DFT results

Q: What does PET-OMat-S (machine-learned potential) give for Nb3MoCo4Si4 (Pm)?
A: The energy of formation is -0.7 eV/atom.

Task: estimate the r²SCAN result for the (110) anti-rutile Ti2N surface (3.5 Å thin film).
Answer: work function 3.7 eV

Q: What does OFR2 give for Mg2Zn4SeS4Te (Cm) (remark: doubtful: it includes the strain energy of another functional's geometry)?
A: The energy of formation is -1.0 eV/atom.

Q: What does r²SCAN give for the (110) surface of Pd7SnP2 (Fmmm) (7.9 Å film)?
A: The work function is 4.7 eV.

Q: What does HSE12s give for Zn substituting for Ag in Au6Ag (P4/mmm) (1 in 4)?
A: The density of states within about 0.4 eV of the Fermi level is 0.218 states/eV per atom.

Q: What does r²SCAN give for the (110) CaAgGa4 surface (C2/m) (5.1 Å thin film) (remark: doubtful)?
A: The density of states within about 0.2 eV of the Fermi level is 0.372 states/eV per atom.

Q: What does GGA-PBEsol give for the point defect Gd_Mn^{0} in GdV4Mn3O12 (Im-3) (40-atom supercell)?
A: The mean outward shift of the defect site's first shell of neighbours is 0.213 Å and the largest shift of a host atom is 0.219 Å.

Q: What does EAM (force field) give for MoNi8 (I4/mmm)?
A: The elastic constant C44 is 126.7 GPa, the Poisson's ratio (Hill average) is 0.321, the longitudinal speed of sound in a polycrystal is 5.328 km/s, the transverse speed of sound in a polycrystal is 2.736 km/s and the elastic Debye temperature is 407.0 K.

Task: estimate the rVV10 result for Co substituting for Cu in UCuSb2 (P4/nmm) (1 in 8) (remark: doubtful).
Answer: density of states within about 0.4 eV of the Fermi level 1.271 states/eV per atom, spin polarisation near the Fermi level 72.82 %, net spin moment of the cell 17.36 μB and largest spin moment on one atom 2.089 μB

Task: estimate the rev-vdW-DF2 result for the point defect v_As^{0} (site 1 of 2) in Sc6SbAs3S2 (P-1) (vs. pure elements, 36 atoms/cell) (remark: doubtful: it includes the strain energy of another functional's geometry).
Answer: defect formation energy 3.5 eV

Q: What does rMS-RPBEl give for the point defect H_i^{0} in Ru3Sn2S2 (R-3m) (28-atom supercell)?
A: The density of states within about 0.4 eV of the Fermi level is 0.756 states/eV per atom.

Q: What does MACE-MPA-0 (machine-learned potential) give for a neutral vanadium-on-Ti antisite (6-fold site) in Ti3VC2 (P63/mmc) (vs. pure elements, 48 atoms/cell) (remark: doubtful: the cells may differ in a second way, such as a distortion that only some of them made, so their differences needn't come from the stated change)?
A: The defect formation energy is 0.4 eV.